| crystal | symmetry | system | functional | remark | E_form [eV per atom] |
|---|---|---|---|---|---|
| Ta4CrW3N4 | I4mm, #107 | - | MACE-MPA-0 (machine-learned potential) | - | -0.7 |
| Pb4Sn4Se2Te3S3 | Pm, #6 | - | vdW-DF3-opt2 | doubtful: it includes the strain energy of another functional's geometry | -0.4 |
| CuAu3InSb | R3m, #160 | - | DFT (r2SCAN) | - | 0.0 |
| ordered Sb2S0.5Te2.5 | Cm, #8 | free-standing 2D crystal, 1 layer | rVV10 | - | -0.1 |
| Pd4Se2Te3S3 | P1, #1 | - | r2SCAN+rVV10 | doubtful: it includes the strain energy of another functional's geometry | -0.3 |
| SrMgPd2Ga | I-4m2 | - | PET-OMat-S (machine-learned potential) | - | -0.6 |
| Sr3In2As4 | C2/m, #12 | - | hybrid DFT (HSE06) | - | -0.9 |
| Sc3AgAl3Ge2 | P-62m, #189 | - | vdW-DF3-opt2 | doubtful: it includes the strain energy of another functional's geometry | -0.6 |
| In2GaTeSe2 | Cm, #8 | free-standing 2D crystal, 1 layer | r2SCAN+D3(BJ)+SOC | doubtful: it includes the strain energy of another functional's geometry | -0.5 |
| W4Cr9 | R-3m | - | hybrid DFT (HSE06) | - | 0.9 |
| TaTiCo3Ru3 | Pm | - | DFT (PBEsol) | - | -0.2 |
| BaBi2O4 | R-3m | - | rVV10 | - | -1.8 |
| ScSe | P-6m2, #187 | - | PET-MAD-S 1.6 (machine-learned potential) | - | -1.8 |
| Ta2AgF12 | P-1 | - | r2SCAN+D3(BJ) | - | -3.0 |
| Ti2Pt2AlSb | I-42d | - | DFT (r2SCAN) | - | -1.0 |
| Ir4YBiO12 | C2/m | - | r2SCAN+rVV10 | doubtful: it includes the strain energy of another functional's geometry | -1.3 |